crystal & symmetry & functional & result \\
\hline
monoclinic MnFe$_2$(PO$_4$)$_3$ & C2/c & r2SCAN+U & elastic constant (C11) 160 GPa; elastic constant (C12) 91.4 GPa; elastic constant (C13) 62.0 GPa; elastic constant (C22) 261 GPa; elastic constant (C23) 99.6 GPa; elastic constant (C33) 172 GPa \\
Mg4Au3 & R-3m & r2SCAN & width of hyperbolic range 0.00 eV; mean interband ε2 from 800 to 2500 nm 46 \\
rhombohedral Ta$_2$V$_3$Cr & R$\bar{3}$m & r2SCAN & bulk modulus 224 GPa \\
TmCu4Ag & F-43m & r2SCAN & states at the Fermi level per eV per atom of its element (Tm 5d) 1.08; states at the Fermi level per eV per atom of its element (Cu 3d) 0.18; states at the Fermi level per eV per atom of its element (Ag 4d) 0.026 \\
hexagonal Hf$_4$ZnC$_2$S & P$\bar{6}$m2 & r2SCAN & reflectance (450 nm) 39 %; reflectance (550 nm) 41 %; reflectance (633 nm) 50 %; reflectance (650 nm) 50 % \\
orthorhombic GdY$_2$Mg$_3$HgAl$_2$ & Amm2 & r2SCAN & electrons per atom (filled shells, Gd 5d) 2.4; band centre from the Fermi level (filled shells, Gd 5d) -1.46 eV; electrons per atom (filled shells, Gd 4f) 7.0; band centre from the Fermi level (filled shells, Gd 4f) -5.39 eV; electrons per atom (filled shells, Y 4d) 2.3; band centre from the Fermi level (filled shells, Y 4d) -1.42 eV \\
triclinic NaMg$_2$(SO$_3$)$_2$(OH)·H$_2$O & P$\bar{1}$ & r2SCAN+rVV10 & formation energy -1.84 eV/atom \\
hexagonal Zr$_6$ZnGa$_2$ & P$\bar{6}$2m & r2SCAN & states at the Fermi level 1.07 per eV per atom \\
Sc4CCl5 & C2/m & r2SCAN & reflectance (450 nm) 17 %; reflectance (550 nm) 36 %; reflectance (633 nm) 28 %; reflectance (650 nm) 26 % \\
MgPdAuIn & F-43m & r2SCAN & mean Bader charge (Mg) 1.62 e; mean Bader charge (Pd) -0.91 e; mean Bader charge (Au) -1.27 e; mean Bader charge (In) 0.55 e \\
hexagonal Mg$_4$Pt$_2$GaGe & P$\bar{6}$m2 & r2SCAN & shear modulus 59.3 GPa; Young's modulus 148 GPa; Poisson ratio 0.25; density 7.41 g/cm³; hydrostatic bulk modulus 95.8 GPa; universal anisotropy index 0.28 \\
GaSn5Te6 & C2/m & r2SCAN+rVV10 & calculated band gap with spin-orbit coupling 0.00 eV \\
tetragonal Sr$_2$Ag$_2$NiO$_2$Se$_2$ & I4/mmm & r2SCAN & distance to the next valence band of its spin 0.35 eV \\
CsNaLaCl5 & C2/c & r2SCAN+rVV10 & electron density of states mass 43 m_e; effective density of conduction states at 300 K 7.1e+21 per cm³; distance to the next conduction band 0.00 eV; hole mass 8.7 m_e; hole density of states mass 11 m_e; effective density of valence states at 300 K 9.5e+20 per cm³ \\
trigonal Ba$_3$LaSn$_2$O$_9$ & P$\bar{3}$m1 & r2SCAN & Curie temperature 73 K; mean field temperature 92 K; Curie Weiss temperature 92 K; magnon bandwidth 552 meV \\
tetragonal Zn$_3$MnO$_4$ & I$\bar{4}$2m & r2SCAN+U & field gradient Vzz (Mn) 0.086 ×10²¹ V/m²; field gradient's asymmetry (Mn) 0.03; quadrupole coupling size (Mn) 0.689 MHz; highest NQR line (Mn) 0.207 MHz; field gradient Vzz (O) -2.36 ×10²¹ V/m²; field gradient's asymmetry (O) 0.16 \\